Co3Zn2Ge2 (0001) (space group R-3m, rhombohedral), 19.3 Å thick / r²SCAN / work function: 4.2 eV
Sr2SnSe4 (space group Ama2), Bi substituting for Se (4-fold site), 1 in 16 / BLYP (remark: doubtful: it includes the strain energy of another functional's geometry) / substitution energy: 2.5 eV
AlBAs2 (space group R3m, rhombohedral) / HSE06 (remark: doubtful: it includes the strain energy of another functional's geometry) / formation energy: -0.1 eV/atom
chalcopyrite cadmium germanium arsenide, In-for-Ge substitution (In(Ge)), sublattice concentration 1/8 / r²SCAN / calculated gap between filled and empty levels: 0.000 eV
PdZrMoSe6 (space group Cm, monoclinic), neutral Pd self-interstitial (Pd(i)), 27-atom supercell, elemental reference states / LDA (remark: doubtful: it includes the strain energy of another functional's geometry) / formation energy: -0.3 eV
PtCo2RuAl4 (space group I4/mmm, tetragonal) / r²SCAN / density of states within about 0.4 eV of the Fermi level: 0.262 states/eV per atom / spin polarisation near the Fermi level: 3.17 % / largest spin moment on one atom: 0.711 μB
Mg3CdZn2Se6 (space group Cm, monoclinic), P-for-Se substitution (P(Se)) (site 2 of 6), sublattice concentration 1/18 / DD-RSH-CAM / net spin moment of the cell: 1 μB / largest spin moment on one atom: 0.302 μB
Mg3PdAu5Zn3 (space group Imm2) / optB88-vdW / density of states within about 0.4 eV of the Fermi level: 0.260 states/eV per atom
MgZrPd (space group P31m, trigonal), neutral vacancy on the Pd sublattice (V(Pd)) (9-fold site), 27-atom supercell, elemental reference states / PET-OMAD-S (machine-learned potential) / formation energy: 2.7 eV
Bi3InSb2Te9 (space group Cm, monoclinic), nanosheet, N = 2 layers / HSE06+D3(BJ) / calculated smallest direct gap: 0.897 eV / hole mass (harmonic mean over directions): 1.067 m_e
A15 Ta3Au (space group Pm-3n, cubic), Zn-for-Au substitution (Zn(Au)), sublattice concentration 1/8 / vdW-DF3-opt2 / density of states within about 0.4 eV of the Fermi level: 1.050 states/eV per atom
TaCo4Al5 (110) (space group P4/mmm, tetragonal), 6.0 Å thick / HSE06 (remark: doubtful: it includes the strain energy of another functional's geometry) / surface energy: 2.5 J/m2